First-principles data

Q: What does r2SCAN with HSE06 band edges give for a tantalum atom occupying a gallium lattice site (Ta_{Ga}) in wurtzite gallium nitride (in the growth limit that most favours this defect) (remark: further charges may be stable)?
A: The ΔHf (EF = E_VBM + Eg/2) is 0.67 eV.

Q: What does r2SCAN+rVV10 with HSE06 band edges give for an yttrium atom occupying a barium lattice site (Y_{Ba}) in BaLaAuTeSe2 (Cmcm) (in the growth limit that most favours this defect)?
A: The ΔHf (EF = E_VBM + Eg/2) is 1.56 eV.

Task: estimate the HSE result for an oxygen atom occupying an arsenic lattice site (O_{As}) in wurtzite gallium arsenide (P63mc).
Answer: (+1/-1) CTL above the VBM 1.03 eV and (+1/-1) CTL below the CBM 0.31 eV

Task: estimate the HSE result for a nickel atom occupying an indium lattice site (Ni_{In}) in CaIn2S4 (calcium indium sulfide) (Cccm).
Answer: (+3/+2) CTL above the VBM 0.08 eV, (+3/+2) CTL below the CBM 3.03 eV, (0/-1) CTL above the VBM 0.62 eV, (0/-1) CTL below the CBM 2.49 eV, (-1/-2) CTL above the VBM 3.04 eV and (-1/-2) CTL below the CBM 0.07 eV